Computed values

## (010) HfZrWN3 surface (space group #44), t_film = 8.9 Å
DFT (LDA) results
average DOS within approximately ±0.2 eV of the Fermi level: 0.378 states/eV per atom

## TiSeTe (space group R3m)
PBE+D3(BJ) results
average DOS within approximately ±0.2 eV of the Fermi level: 0.536 states/eV per atom
average band velocity magnitude at EF: 1.878 10⁵ m/s

## (0001) Mn3Ir surface (space group #194), t_film = 8.0 Å
DFT-PBEsol results
remark: doubtful
average DOS within approximately ±0.2 eV of the Fermi level: 1.196 states/eV per atom

## D019 Fe3Ga (space group P63/mmc), (0001) surface, 6.2 Å film
DFT (r2SCAN) results
average DOS within approximately ±0.2 eV of the Fermi level: 0.849 states/eV per atom
spin polarization near EF: -62.66 %
largest on-site spin moment: 2.752 Bohr magnetons

## SnGe4C (space group #156)
DFT-PBE results
average DOS within approximately ±0.2 eV of the Fermi level: 0.177 states/eV per atom

## K, (110) film, about 11 Å thick
DFT-PBEsol results
average DOS within approximately ±0.2 eV of the Fermi level: 0.885 states/eV per atom

## Ni3Sn2Sb2 (space group #12)
vdW-DF-cx results
average DOS within approximately ±0.2 eV of the Fermi level: 0.404 states/eV per atom

## (010) ordered Mo0.75W0.25Si2 surface (space group #71), t_film = 7.9 Å
DFT (r2SCAN) results
average DOS within approximately ±0.2 eV of the Fermi level: 0.375 states/eV per atom

## (100) PtNiSi2 surface (space group #31), t_film = 5.2 Å
DFT-PBEsol results
average DOS within approximately ±0.2 eV of the Fermi level: 0.436 states/eV per atom

## (110) Pt3Cu surface (space group #47), t_film = 4.5 Å
WC results
average DOS within approximately ±0.2 eV of the Fermi level: 1.503 states/eV per atom

## NiCuSe2S2 (space group #10)
DFT-PBEsol results
average DOS within approximately ±0.2 eV of the Fermi level: 0.542 states/eV per atom
Hill-averaged shear modulus GH: 31.76 GPa
E_Hill: 85.96 GPa

## Tl2WCl6 (space group Fm-3m), (111) surface, 5.8 Å film
DFT (LDA) results
average DOS within approximately ±0.2 eV of the Fermi level: 1.229 states/eV per atom